Computed values

LAK + Landauer transport run on Cl at a (11-23)[1-100] STGB in hcp Ru, substituting for Ru, 1.21 solute atoms per nm² (remark: the same calculation in r2SCAN missed its lab check on pure metals' clean boundaries; may not be converged) finished: additional specific resistance due to the solute = 0.031 fΩ m², specific resistance (resistance × area) = 0.687 fΩ m², electron reflection coefficient R (mean) = 54.6 %, G/A (Landauer) = 0.7943 ×10¹⁵ S/m²
r2SCAN with HSE06 band edges run on rhombohedral lanthanum aluminate, Rh at the Al position (Rh_Al), in the growth that favours it most, with chemical potentials relative to the elements of -0.69 eV for Rh and -6.81 eV for Al (remark: not checked against measurements) finished: formation energy at the VBM for charge state +2 = -2.37 eV, formation energy at the VBM for charge state +1 = -1.24 eV, formation energy at the VBM for charge state 0 = 0.46 eV, formation energy at the VBM for charge state -1 = 5.09 eV, formation energy at the VBM for charge state -2 = 10.76 eV, defect formation energy at mid-gap = 0.46 eV
r2SCAN molecular dynamics run on clean Mo(100) surface after addition of 2.5 Cl/nm², recoil ejection of Cl from the surface, kick along the outward normal to the Cl atom, which has 2 Cl-Mo bonds to the surface and is outermost, 0.79 nm² cell at 0 K, one trajectory after a recoil of 4.989 eV (remark: the fragment may still share charge with the slab where its flight was stopped) finished: restoring force on Cl at 10.13 fs = 2.13 eV/Å, restoring force on Cl at 22.11 fs = 2.05 eV/Å, restoring force on Cl at 36.32 fs = 1.51 eV/Å, restoring force on Cl at 50.33 fs = 1.06 eV/Å, restoring force on Cl at 70.07 fs = 0.60 eV/Å
r2SCAN with HSE06 band edges run on tetragonal ordered In0.5Al0.5P in P-4m2, tetragonal, Sr at the In position (Sr_In) (remark: a further charge may be stable; this method missed its lab check) finished: highest thermodynamically stable charge state = 0.00 e, lowest stable defect charge state = -1 e
DFT (r2SCAN) run on amorphous In-Zn oxide (In:Zn = 1:5), Zn atom (bonded to 4 O; to 3 O without the defect; 3.05 Å from the defect) at an O vacancy holding one H (charge +1; as H on metal; the missing O was bonded to 1 In and 3 Zn; nearest metals Zn at 2.1 Å, Zn at 2.2 Å, Zn at 2.4 Å, In at 2.4 Å and Zn at 3.1 Å) (remark: not checked against measurements; a learned potential made the glass; without the cell's charged background, about 0.2 eV higher per unit of positive charge; with the core hole its sign may differ) finished: initial-state chemical shift of the Zn 1s binding energy from its mean in the defect-free film = 0.57 eV, change in the atom's initial-state Zn 1s binding energy on introducing the defect = -0.07 eV
DFT (r2SCAN) run on 4H-SiC in P63mc, Ag on Si's site, 4H polytype, hexagonal (h) Si site, charge -1, 2 unpaired electrons (remark: rough, as its electronic state depends on the k-points) finished: Ag displacement from the ideal lattice site = 0.04 angstrom
HSE06 (relaxed in HSE06) + transition-state theory with r2SCAN prefactors run on O vacancy in low-density a-InGaZnO4 (density 5.24 g/cm³), 168-atom sample no. 3 (remark: a learned potential made the glass; not checked against measurements; corrected for the glass's own relaxation) finished: log10(D [cm²/s]) (q = +2, T = 100 °C) = -21.9, log10(D [cm²/s]) (q = +2, T = 200 °C) = -17.3, log10(D [cm²/s]) (q = +2, T = 300 °C) = -14.3, log10(D [cm²/s]) (q = +2, T = 400 °C) = -12.2
DFT (r2SCAN) run on a regular In-O bond near the interface of Al2O3 on cation-terminated In0.5Ga0.5As(001), 0.5 Å into the amorphous Al2O3 from interface 1, the upper cation-terminated (001) face of In0.5Ga0.5As against Al2O3, total charge 0, reaction: In-O + H2O → In-OH + H-O (remark: one path at one site in one model; not checked against measurements) finished: forward activation energy = 0.47 eV
DFT (r2SCAN) run on O-substituted 3C-SiC (F-43m) at a doping level of 3.0×10²¹ atoms/cm³ (6.25% of Si lattice positions), periodic array of neutral dopants, at the undoped r2SCAN lattice, site symmetry mm2, no spin-orbit coupling (remark: not checked against measurements) finished: electron–dopant coupling strength (RMS matrix element × cell volume, Δk = 1.44 Å⁻¹, 0.00 eV from the CB edge) = 30 eV Å³
DFT (PBEsol) run on 2H-molybdenum disulfide in P63/mmc, hexagonal, complex formed by W at the Mo position and C at the S position (W_Mo–C_S), 2H polytype, at the measured lattice, charge 0, Cs symmetry, local vibrational mode: the highest of 3, mainly a stretch of W-C finished: harm. freq. = 642 cm-1
DFT (r2SCAN) run on amorphous In-Ga-Zn oxide (In:Ga:Zn = 4:1:1), O atom (bonded to 1 In and 2 Ga at 1.82 to 2.20 Å), defect-free, quenched sample 6 (remark: such values missed their lab check; a learned potential made the glass) finished: nuclear quadrupole coupling constant C_Q of ¹⁷O = 5.87 MHz, asymmetry ηQ of the quadrupole coupling tensor = 0.63
DFT (r2SCAN) run on hexagonal indium nitride in P63mc, hexagonal, mode I cleavage on (10-10), wurtzite structure, cut between atomic planes 2.05 Å apart, with In and N outermost on both sides finished: unrelaxed E_sep (opening δ = 1.4 Å) = 2.609 J m-2, unrelaxed E_sep (opening δ = 1.9 Å) = 3.018 J m-2, unrelaxed E_sep (opening δ = 2.6 Å) = 3.271 J m-2, unrelaxed E_sep (opening δ = 3.6 Å) = 3.382 J m-2, unrelaxed cleavage energy at full separation = 3.421 J m-2
hybrid DFT (HSE06) run on HfSiO4 in I41/amd, vacancy of Si, charge +2, spin 2, about Cs symmetry, nucleus: Hf with 8 O at 2.06 to 2.30 Å, 4.68 Å from the atom with the most spin (remark: a lower, rearranged state exists; the state is in doubt; the isotropic part lacks core polarization) finished: Hf-177 isotropic HFCC = -7.75 MHz, ¹⁷⁷Hf anisotropic hyperfine parameter b (A∥ = a + 2b) = 0.27 MHz
r2SCAN+rVV10//rev-vdW-DF2 run on SiH2I2* → SiH2I* + I* on Ru/Si-terminated CsCl-type RuSi(110) with 7.2 Cl/nm² preadsorbed, 0.97 nm² cell (remark: the same calculation in rev-vdW-DF2 missed its lab check on clean surfaces' barriers; the layer rearranges into a higher form than its reference, and a lower one may exist; an adsorbed state may be short-lived; the surface itself rearranges; only an estimate, as no saddle converged) finished: transition-state energy relative to the adsorbed reactant = 0.48 eV
r2SCAN+rVV10 run on Br adsorbed on clean Si(111)-2×2 (adatom and rest-atom structure), 2.6 atoms/nm², removal of one surface atom as SiBr2(g), 1.53 nm² cell (remark: not checked against measurements; an upper bound) finished: lowest removal energy found among the sites, with any ligands supplied by the surface = 4.23 eV
DFT (r2SCAN) run on amorphous InGaO_x (In/Ga = 1/2), O atom (bonded to 3 Ga; 2.76 Å from the defect) at an O vacancy (charge 0; the missing O was bonded to 2 In and 1 Ga; nearest metals Ga at 1.5 Å, In at 1.8 Å, In at 2.3 Å, Ga at 3.4 Å and Ga at 3.4 Å) (remark: not checked against measurements; a learned potential made the glass; with the core hole its sign may differ) finished: initial-state chemical shift of the O 1s binding energy from its mean in the defect-free film = 0.62 eV, change in the atom's initial-state O 1s binding energy on introducing the defect = -0.03 eV